Computed values

* Re(0001) whose terrace holds 3.8 Cl atoms per nm², etch step *ReO3 + *Cl → ReO3Cl(g) (the Re is an adatom, and takes Cl from the terrace), 1.05 nm² supercell: r²SCAN+rVV10 (remark: not checked against measurements) reaction energy (to the adsorbed product in its lowest form found) 0.89 eV
* the gas-phase dissociative electron attachment e⁻ + EtC≡CEt → CH3CH2CC + C2H5⁻, parent molecule: 3-hexyne: PBE0-D3(BJ)//ωB97X-D3(BJ) (remark: not checked against measurements) thermochemical threshold energy at 0 K 5.68 eV
* Ga-Zn-O in the amorphous phase (Ga:Zn at. ratio 1:2), Zn atom (bonded to 4 O; 2.78 Å from the defect) at an O vacancy holding one H (charge -1; as H on metal; the missing O was bonded to 2 Ga and 2 Zn; nearest metals Ga at 1.8 Å, Zn at 2.6 Å, Zn at 2.8 Å, Zn at 3.3 Å and Zn at 3.4 Å): LAK on r²SCAN geometries (remark: such values missed their lab check; a learned potential made the glass; metals trap two of the electrons, and in HSE06 such forms are almost never as stable as charge +1; includes a lasting rearrangement of the glass) quadrupole coupling C_Q of ⁶⁷Zn 29.6 MHz
* amorphous Ta2O5 with 4.7 OH per 100 Å² of surface, reaction O-H* + MoCl5 → O-MoCl4* + HCl at a full inhibitor layer of ethanol (bound by EtOH + OH* → C2H5O* + H2O; 4.7 per nm²), less one molecule per cell,, 10 Pa gas pressure, 1.27 nm² cell: transition-state theory on r²SCAN+rVV10 (remark: not checked against measurements; a surface atom is drawn up, over an unknown barrier; from a constrained structure, not a true saddle; one patch of a glass that a learned potential made; the slab has a lower form; the top may be a constrained point on the way into the layer; with estimated vibrations) log10 of the prefactor of the reaction from the adsorbed state in s⁻¹ (400 °C) 13.2, log10 of the rate constant of the reaction from the adsorbed state in s⁻¹ (400 °C) 5.2
* amorphous HfO2 with 6.7 OH per nm², reaction [C5H7O2]* + HfCp2Cl2 → Cl* + [C5H7O2]Hf(C5H5)2Cl* (HfCp2Cl2 = dichlorobis(cyclopentadienyl)hafnium) at a full inhibitor layer of acetylacetone (enol) (bound by Hacac + OH* → C5H7O2* + H2O; 3.3 per nm²), less one molecule per cell,, 1.19 nm² cell: r²SCAN+rVV10 (remark: not checked against measurements; one patch of a glass that a learned potential made) transition-state energy (relative to the separated reactants) 0.57 eV, activation barrier (from the adsorbed state) 1.24 eV, reaction energy (from the separated reactants to the adsorbed products) 0.01 eV
* gas-phase reaction TiCl4(PH3) → TiCl4 + PH3: r²SCAN-D4//PBE0-D3(BJ) (remark: not checked against measurements) bond dissociation enthalpy at 298 K 16.8 kJ/mol
* perovskite LaScO3, (110) film at -2% biaxial strain, space group Pnma: PBEsol (remark: not checked against measurements) theoretical band gap 3.89 eV
* non-crystalline Si3N4 with 4.3 surface NH2 and 4.3 surface NH per square nanometer, tetrakis(dimethylamido)hafnium adsorbed on a full inhibitor layer of HCOOH (bound by HCOOH + NH2* → CHO2* + NH3; 4.3 per nm²), surface cell area 1.16 nm²: r²SCAN+rVV10 (remark: one patch of a glass that a learned potential made; the slab has a lower form) shortest distance from the molecule's Hf to an inhibitor's O 2.42 Å, height of the precursor's Hf above the undisturbed layer's top heavy atom 1.8 Å, net Bader charge of the adsorbed molecule 0.02 e